1. Hf2Pt2S5Se3, sheet, under an in-plane biaxial strain of +3%: r²SCAN+rVV10 ionization energy 6.2 eV
2. antimony triiodide, sheet, under an in-plane biaxial strain of +0.8%: LDA ionization energy 6.1 eV
3. GaInSe2, sheet: r2SCAN ionization energy 6.2 eV
4. HfZrSe4, sheet, +3% biaxial strain in its plane: HSE06@PBE ionization energy 6.2 eV
5. GeBiInTe4, sheet, +2.4% uniaxial strain along a shortest lattice vector, other dimensions held: HSE06 (remark: doubtful) ionization energy 5.6 eV
6. CdF2, sheet: PBE0@PBE ionization energy 10.8 eV
7. indium monosulfide, sheet, uniaxial ΔL/L0 = -1.5% along the in-plane direction orthogonal to a shortest lattice vector: PBEsol ionization energy 6.4 eV
8. S2Se2SiSn, sheet, under an in-plane biaxial strain of -1.2%: SCAN (remark: doubtful) ionization energy 5.8 eV
9. GeSe2, sheet, on the lattice of HfSe2: r2SCAN ionization energy 6.4 eV
10. Br6GeMg, sheet: LDA ionization energy 7.2 eV
11. InS6Sb3, sheet: HSE06@PBE (remark: doubtful) ionization energy 5.8 eV
12. germanium monosulfide, sheet, under an in-plane biaxial strain of +1%: PBE ionization energy 5.1 eV
13. titanium(IV) sulfide, sheet: PBE ionization energy 5.8 eV
14. SSeSnZn, sheet, uniaxial ΔL/L0 = +2% along the in-plane direction orthogonal to a shortest lattice vector: PBE (remark: doubtful: it relaxed to a cell whose proportions differ from the given one's by over 8%) ionization energy 5.4 eV
15. InSbTe3, sheet, under an in-plane biaxial strain of +0.8%: PBE (remark: doubtful) ionization energy 5.2 eV
16. Bi2MnSe4, sheet: r2SCAN ionization energy 5.6 eV
17. BiNbS2Se2, sheet: PBE ionization energy 5.7 eV
18. Ge2SSe3, sheet, in the unit cell of Sn2SSe3: PBEsol ionization energy 6.3 eV
19. nickel dioxide, sheet, under an in-plane biaxial strain of -1.5%: HSE06 (remark: doubtful: the step to a band edge, which was taken from another method's bands, may not hold here) ionization energy 9.8 eV
20. In2SeS, sheet: PBE+D3(BJ) (remark: doubtful) ionization energy 6.3 eV
21. Hf2SSe3, sheet: SCAN ionization energy 6.0 eV
22. F2HfP2Zr, sheet: HSE06@PBE (remark: doubtful) ionization energy 6.2 eV
23. OSe3W2, sheet: PBE (remark: doubtful) ionization energy 4.5 eV
24. GaInS2, sheet, under an in-plane biaxial strain of +2%: PBEsol (remark: doubtful) ionization energy 6.1 eV